Simulation summary

At the DFT (r2SCAN) level, an O atom (bonded to 1 In and 2 Ga; to 1 In and 1 Ga without the defect; 3.47 Å from the defect) at interstitial H (charge -1; as H on metal; nearest metals Ga at 1.7 Å, Ga at 1.8 Å, Ga at 2.7 Å, Ga at 3.2 Å and Ga at 3.2 Å) in amorphous InGaO_x (In/Ga = 1/5) (remark: such values missed their lab check; a learned potential made the glass; usually not the lowest form at this charge) shows an electric quadrupole coupling constant C_Q of the O-17 nucleus of 5.61 MHz and an asymmetry parameter η of the electric field gradient tensor of 0.38.

At the HSE06 on r²SCAN geometries level, an O atom (bonded to 1 In and 2 Ga; 3.90 Å from the defect) at interstitial H (charge -1; as H on metal; nearest metals Zn at 1.6 Å, Ga at 1.8 Å, Ga at 2.4 Å, Ga at 2.8 Å and Ga at 2.9 Å) in a-InGaZnO (In:Ga:Zn = 1:4:1) (remark: such values missed their lab check; a learned potential made the glass; usually not the lowest form at this charge; includes a lasting rearrangement of the glass) shows an electric quadrupole coupling constant C_Q of the O-17 nucleus of 4.74 MHz.

According to DFT (r2SCAN), an O atom (neighbours Ga at 1.87 Å (which has 4 O), In at 2.04 Å (5 O), In at 2.04 Å (4 O); 2.4 Å from the defect) at an O vacancy holding one H (charge +1; as H on metal; the missing O was bonded to 4 In; nearest metals In at 2.1 Å, In at 2.3 Å, In at 2.3 Å, In at 2.5 Å and In at 3.1 Å) in a-InGaZnO (In:Ga:Zn = 3:1:1) (remark: such values missed their lab check; a learned potential made the glass) has an electric quadrupole coupling constant C_Q of the O-17 nucleus of 5.47 MHz and an asymmetry parameter η of the electric field gradient tensor of 0.37.

At the HSE06 on r²SCAN geometries level, an O atom (bonded to 1 In and 2 Ga; 3.29 Å from the defect) at interstitial H (charge -1; as a hydroxyl; nearest metals Ga at 2.4 Å, Ga at 2.4 Å, Ga at 2.5 Å, Ga at 2.7 Å and In at 2.9 Å) in amorphous In-Ga oxide (In:Ga = 1:2) (remark: such values missed their lab check; a learned potential made the glass; metals trap two of the electrons, and in HSE06 such forms are almost never as stable as charge +1; includes a lasting rearrangement of the glass) shows an electric quadrupole coupling constant C_Q of the O-17 nucleus of 4.84 MHz.

At the DFT (r2SCAN) level, an O atom (bonded to 1 Ga and 3 Zn; 3.50 Å from the defect) at an O vacancy holding two H (charge +2; as one H on metal and a hydroxyl; the missing O was bonded to 1 Ga and 3 Zn; nearest metals Ga at 1.7 Å, Zn at 2.3 Å, Zn at 2.8 Å, Zn at 3.0 Å and Zn at 3.4 Å) in amorphous GaZnO_x (Ga/Zn = 1/2) (remark: such values missed their lab check; a learned potential made the glass) shows an electric quadrupole coupling constant C_Q of the O-17 nucleus of -1.70 MHz and an asymmetry parameter η of the electric field gradient tensor of 0.69.

At the HSE06 on r²SCAN geometries level, an O atom (bonded to 1 Ga and 2 Zn; 3.24 Å from the defect) at an O vacancy (charge +2; the missing O was bonded to 4 Zn; nearest metals Zn at 2.4 Å, Zn at 2.8 Å, Zn at 3.0 Å, Zn at 3.1 Å and Ga at 3.6 Å) in amorphous In-Ga-Zn oxide (In:Ga:Zn = 1:3:6) (remark: such values missed their lab check; a learned potential made the glass; includes a lasting rearrangement of the glass) shows an electric quadrupole coupling constant C_Q of the O-17 nucleus of 2.76 MHz.

At the DFT (r2SCAN) level, an O atom (bonded to 2 Ga and 1 Zn; 3.23 Å from the defect) at interstitial H (charge -1; as a hydroxyl; nearest metals Zn at 2.5 Å, Ga at 2.6 Å, Ga at 2.6 Å, Zn at 2.7 Å and Zn at 2.9 Å) in amorphous GaZnO_x (Ga/Zn = 1/1) (remark: such values missed their lab check; a learned potential made the glass; metals trap two of the electrons) shows an electric quadrupole coupling constant C_Q of the O-17 nucleus of 4.12 MHz and an asymmetry parameter η of the electric field gradient tensor of 0.55.

According to HSE06 on r²SCAN geometries, an O atom (bonded to 1 Ga and 3 Zn at 1.85 to 2.40 Å) in amorphous GaZnO_x (Ga/Zn = 1/5) (defect-free, quenched sample 5) (remark: such values missed their lab check; a learned potential made the glass) has an electric quadrupole coupling constant C_Q of the O-17 nucleus of 3.70 MHz.

According to DFT (r2SCAN), an O atom (bonded to 1 Ga and 2 Zn; 2.98 Å from the defect) at an O vacancy with one H 2.9 Å away (charge -1; as H on metal; the missing O was bonded to 3 Ga; the metals nearest to the vacant site are Ga at 1.6 Å, Ga at 1.6 Å, Ga at 2.1 Å, Ga at 3.4 Å and Ga at 3.4 Å) in amorphous GaZnO_x (Ga/Zn = 5/1) (remark: such values missed their lab check; a learned potential made the glass; metals trap two of the electrons) has an electric quadrupole coupling constant C_Q of the O-17 nucleus of 5.20 MHz and an asymmetry parameter η of the electric field gradient tensor of 0.49.

According to HSE06 on r²SCAN geometries, an O atom (bonded to 4 In; 3.55 Å from the defect) at an O vacancy holding two H (charge +2; as one H on metal and a hydroxyl; the missing O was bonded to 4 In; nearest metals In at 2.0 Å, In at 2.3 Å, In at 2.4 Å, In at 2.9 Å and In at 4.0 Å) in am-In2O3 (remark: such values missed their lab check; a learned potential made the glass) has an electric quadrupole coupling constant C_Q of the O-17 nucleus of -2.81 MHz.

According to HSE06 on r²SCAN geometries, an O atom (bonded to 1 In and 2 Ga; to 2 In and 1 Ga without the defect; 2.70 Å from the defect) at interstitial H (charge -1; as a hydroxyl; nearest metals In at 2.6 Å, In at 2.6 Å, Ga at 2.8 Å, Ga at 2.9 Å and In at 2.9 Å) in amorphous InGaO_x (In/Ga = 2/1) (remark: such values missed their lab check; a learned potential made the glass; it may ionize in a larger cell; metals trap two of the electrons, and in HSE06 such forms are almost never as stable as charge +1; includes a lasting rearrangement of the glass) has an electric quadrupole coupling constant C_Q of the O-17 nucleus of 6.88 MHz.

At the HSE06 on r²SCAN geometries level, an O atom (bonded to 1 Ga and 2 Zn at 1.84 to 1.95 Å) in amorphous GaZnO_x (Ga/Zn = 2/1) (defect-free, quenched sample 4) (remark: such values missed their lab check; a learned potential made the glass) shows an electric quadrupole coupling constant C_Q of the O-17 nucleus of 5.43 MHz.

At the HSE06 on r²SCAN geometries level, an O atom (bonded to 4 Zn at 1.93 to 2.07 Å) in amorphous InZnO_x (In/Zn = 1/5) (defect-free, quenched sample 5) (remark: such values missed their lab check; a learned potential made the glass) shows an electric quadrupole coupling constant C_Q of the O-17 nucleus of 2.70 MHz.

According to HSE06 on r²SCAN geometries, an O atom (bonded to 4 In; 2.50 Å from the defect) at an O vacancy holding one H (charge -1; as H on metal; the missing O was bonded to 4 In; nearest metals In at 2.0 Å, In at 2.2 Å, In at 2.3 Å, In at 2.4 Å and Zn at 3.3 Å) in amorphous InZnO_x (In/Zn = 5/1) (remark: such values missed their lab check; a learned potential made the glass; it may ionize in a larger cell; metals trap two of the electrons, and in HSE06 such forms are almost never as stable as charge +1) has an electric quadrupole coupling constant C_Q of the O-17 nucleus of 1.91 MHz.

According to DFT (r2SCAN), an O atom (bonded to 4 In at 2.07 to 2.40 Å) in amorphous InZnO_x (In/Zn = 2/1) (defect-free, quenched sample 5) (remark: such values missed their lab check; a learned potential made the glass) has an electric quadrupole coupling constant C_Q of the O-17 nucleus of -3.60 MHz and an asymmetry parameter η of the electric field gradient tensor of 0.88.

According to DFT (r2SCAN), an O atom (bonded to 3 In at 2.07 to 2.29 Å) in amorphous InGaO_x (In/Ga = 1/1) (defect-free, quenched sample 5) (remark: such values missed their lab check; a learned potential made the glass) has an electric quadrupole coupling constant C_Q of the O-17 nucleus of 3.80 MHz and an asymmetry parameter η of the electric field gradient tensor of 0.31.